At the DFT-LDA level, polar orthorhombic ZrO₂ (space group Pca2_1) with 6.25% of the cations replaced by La and 6.25% by Nb (polar-phase (001) in-plane lattice, ε_∥ = 0%, this phase in its lowest-energy epitaxial orientation, single quasirandom Zr₂₈La₂Nb₂O₆₄ supercell) (remark: not checked against measurements) shows a total energy relative to the ferroelectric orthorhombic (Pca2_1) film of 0.0 meV per formula unit. At the HSE06 on r2SCAN+rVV10 geometries level, antipolar orthorhombic (Pbca) Hf₀.₅Zr₀.₅O₂ doped with 12.5 cat.% Ce (polar-phase (111) in-plane lattice, ε_∥ = 0%, this phase in its lowest-energy epitaxial orientation, single quasirandom Hf₁₄Zr₁₄Ce₄O₆₄ supercell) (remark: not checked against measurements) shows a total energy relative to the ferroelectric orthorhombic (Pca2_1) film of -0.2 meV per formula unit. At the DFT-LDA level, antipolar orthorhombic (Pbca) Hf₀.₅Zr₀.₅O₂ doped with 6.25 cat.% Sn (polar-phase (001) in-plane lattice, ε_∥ = 0%, this phase in its lowest-energy epitaxial orientation, single quasirandom Hf₁₅Zr₁₅Sn₂O₆₄ supercell) (remark: not checked against measurements) shows a total energy relative to the ferroelectric orthorhombic (Pca2_1) film of -14.4 meV per formula unit. According to GGA-PBEsol, Ba-doped tetragonal (P42/nmc) Hf₀.₅Zr₀.₅O₂ with Ba on 3.12% of cation sites and compensating vacancies on 1.56% of O sites (polar-phase (001) in-plane lattice, ε_∥ = +2%, this phase in its lowest-energy epitaxial orientation, single quasirandom Zr₁₆Hf₁₅BaO₆₃ supercell) (remark: the same calculation in r2SCAN+rVV10 missed its lab check; the tetragonal cell is distorted, and is tetragonal only on average) has a total energy relative to the ferroelectric orthorhombic (Pca2_1) film of 50.1 meV per formula unit. At the DFT-LDA level, ZrO₂ (Pca2₁) (coherent with the (101) plane of the polar phase at -2% biaxial strain, in its own most stable orientation) (remark: not checked against measurements) shows a total energy relative to the ferroelectric orthorhombic (Pca2_1) film of 0.0 meV per formula unit. According to r²SCAN, monoclinic (P21/c) HfO2 with uncompensated vacancies on 3.12% of the O sites (clamped to the polar phase's (111) plane at +2% biaxial strain, in its own lowest orientation, Hf32O62 cell) (remark: not checked against measurements) has a total energy relative to the ferroelectric orthorhombic (Pca2_1) film of -10.5 meV per formula unit.